First-principles data

Q: What does HSE06 on r2SCAN geometries give for an O atom (bonded to 2 Ga and 1 Zn; 3.55 Å from the defect) at an O vacancy holding one H (charge -1; as H on metal; the missing O was bonded to 2 Ga and 1 Zn; nearest metals Ga at 1.9 Å, Zn at 2.1 Å, Ga at 2.6 Å, Zn at 3.0 Å and Zn at 3.1 Å) in amorphous GaZnO_x (Ga/Zn = 1/1) (remark: such values missed their lab check; a learned potential made the glass; metals trap two of the electrons)?
A: The ¹⁷O C_Q is 5.30 MHz.

Task: estimate the LAK on r2SCAN geometries result for an O atom (bonded to 2 In and 2 Zn; 3.52 Å from the defect) at an O vacancy (charge +2; the missing O was bonded to 4 Zn; nearest metals Zn at 2.0 Å, Zn at 2.4 Å, Zn at 2.8 Å, Zn at 2.8 Å and Zn at 3.1 Å) in amorphous InZnO_x (In/Zn = 1/2) (remark: such values missed their lab check; a learned potential made the glass; includes a lasting rearrangement of the glass).
Answer: ¹⁷O C_Q 1.82 MHz

Task: estimate the HSE06 on r2SCAN geometries result for an O atom (bonded to 2 In and 1 Ga; 3.88 Å from the defect) at an O vacancy holding one H (charge -1; as H on metal; the missing O was bonded to 3 Ga; nearest metals Ga at 1.6 Å, In at 2.2 Å, Ga at 2.3 Å, Ga at 2.9 Å and Ga at 3.4 Å) in amorphous In-Ga oxide (In:Ga = 1:2) (remark: such values missed their lab check; a learned potential made the glass; metals trap two of the electrons, and in HSE06 such forms are almost never as stable as charge +1).
Answer: ¹⁷O C_Q 6.19 MHz

Q: What does r2SCAN with semicore states give for an O atom (bonded to 2 Ga and 1 Zn at 1.87 to 1.92 Å) in amorphous In-Ga-Zn oxide (In:Ga:Zn = 1:4:1) (defect-free, quenched sample 6) (remark: such values missed their lab check; a learned potential made the glass)?
A: The ¹⁷O C_Q is 6.37 MHz.